amorphous LaAlO3 network, reaction Al-O + NH3 → Al-NH2 + H-O of one molecule with one Al-O bond, TS, representative 1.79 Å bond, attacked Al with 4 O neighbours, leaving O with 2 Al + 1 La neighbours at 93° and 126° to the bond
functional: r²SCAN+rVV10
remark: a learned potential made the glass; other bonds change too; the attacked bond doesn't fully break
Bader atomic charge Q of the attacked aluminum centre: 2.48 e
Bader charge on the leaving O atom: -1.56 e
partial charge (Bader) on the molecule's N: -1.62 e
atoms-in-molecules (AIM) net charge of the transferred hydrogen: 0.55 e